Computed values

crystal, case, theory, remark, "E_seg^FS (substitutional site in bulk Mo → most stable site on either fracture surface, negative = bound) [eV]"
Pt at a Σ = 13 (431)[-111] symmetric tilt GB in body-centred cubic Mo, 1 solute atom per 1.01 nm², r²SCAN, not checked against measurements, -1.60